Simulation summary

Rb$_{2}$MnF$_{5}$Br (space group I4mm) by r²SCAN -> density 3.805 g/cm³, mean distance to the nearest neighbour 2.157 Å, lattice constant a 6.615 Å, lattice constant c 7.993 Å, mean distance from the F site to its first shell of neighbours 1.813 Å
AlBr$_{2}$I (space group P6$_{3}$/mmc) by r²SCAN -> density 4.047 g/cm³, mean distance to the nearest neighbour 2.907 Å, lattice constant a 3.723 Å, lattice constant c 21.45 Å, mean distance from the Al site to its 6 nearest neighbours 2.636 Å
MoMn$_{2}$Al (space group Fm-3m), -4.5% equibiaxial strain in (001) by r²SCAN (remark: doubtful) -> density 6.855 g/cm³, mean distance to the nearest neighbour 2.643 Å, shortest distance from Mn to its first shell of neighbours 2.643 Å, longest distance from Mn to its first shell of neighbours 2.643 Å, strain normal to the (001) plane 6.819 %
TiNbSb (space group I4/mmm) by r²SCAN -> density 7.445 g/cm³, mean distance to the nearest neighbour 2.809 Å, lattice constant a 4.032 Å, lattice constant c 14.41 Å, mean distance from the Nb site to its 12 nearest neighbours 2.944 Å
NbIrSi$_{2}$ (space group Pmc2$_{1}$) by r²SCAN -> density 9.767 g/cm³, mean distance to the nearest neighbour 2.414 Å, lattice constant a 3.954 Å, lattice constant b 4.653 Å, lattice constant c 6.308 Å, mean distance from the Nb site to its 7 nearest neighbours 2.607 Å
cubic BaTiO$_{3}$ by HSE -> density 6.156 g/cm³, mean distance to the nearest neighbour 2.153 Å, lattice constant a 3.977 Å, mean distance from the Ti site to its 6 nearest neighbours 1.988 Å; vs observed: density = 6.02 g/cm³ (cubic), a = 3.996 Å (cubic perovskite)
WTe2 (space group R3m) by r2SCAN+rVV10 -> density 9.365 g/cm³, mean distance to the nearest neighbour 2.723 Å, lattice constant a 3.542 Å, lattice constant c 21.49 Å, mean distance from the W site to its 6 nearest neighbours 2.723 Å; vs observed: WTe2 (Pmn21): density = 9.43 g/cm³
La$_{2}$PtAu (space group P4/mmm) by r²SCAN -> density 10.86 g/cm³, mean distance to the nearest neighbour 3.189 Å, lattice constant a 3.708 Å, lattice constant c 7.449 Å, mean distance from the La site to its 14 nearest neighbours 3.430 Å
RbYSnBr$_{6}$ (space group P312) by r²SCAN -> density 3.549 g/cm³, mean distance to the nearest neighbour 2.898 Å, lattice constant a 7.541 Å, lattice constant c 7.338 Å, mean distance from the Y site to its 6 nearest neighbours 2.807 Å
TaTiGe (space group P-62m) by r²SCAN -> density 10.26 g/cm³, mean distance to the nearest neighbour 2.602 Å, lattice constant a 6.863 Å, lattice constant c 3.587 Å, mean distance from the Ta site to its 11 nearest neighbours 2.894 Å
WVZrSnS$_{8}$ (space group P-1) by r²SCAN -> density 4.478 g/cm³, mean distance to the nearest neighbour 2.419 Å, lattice constant a 6.728 Å, lattice constant b 7.023 Å, lattice constant c 7.328 Å, mean distance from the V site to its 6 nearest neighbours 2.387 Å
CsSiS$_{3}$ (space group P-1) by HSE (remark: doubtful: the cell's symmetry or starting geometry may have kept it from a lower structure) -> density 2.982 g/cm³, mean distance to the nearest neighbour 2.416 Å, mean distance from the S site to its first shell of neighbours 2.184 Å
Au$_{2}$Ni$_{4}$In$_{2}$BC (space group I4/mmm) by r²SCAN -> density 10.92 g/cm³, mean distance to the nearest neighbour 2.135 Å, lattice constant a 5.570 Å, lattice constant c 8.637 Å, mean distance from the Au site to its 2 nearest neighbours 2.159 Å
Sr$_{2}$SH$_{2}$ (space group I4/mmm) by r²SCAN -> density 3.666 g/cm³, mean distance to the nearest neighbour 2.586 Å, lattice constant a 3.855 Å, lattice constant c 12.76 Å, mean distance from the S site to its 20 nearest neighbours 3.550 Å
CsCdCl$_{3}$ (space group P6$_{3}$/mmc) by r²SCAN -> density 3.799 g/cm³, mean distance to the nearest neighbour 2.853 Å, lattice constant a 7.394 Å, lattice constant c 6.493 Å, mean distance from the Cs site to its 12 nearest neighbours 3.806 Å
Ta$_{2}$W$_{2}$Al (space group I4/mmm) by r²SCAN -> density 15.14 g/cm³, mean distance to the nearest neighbour 2.764 Å, lattice constant a 3.310 Å, lattice constant c 15.15 Å, mean distance from the Al site to its 8 nearest neighbours 2.797 Å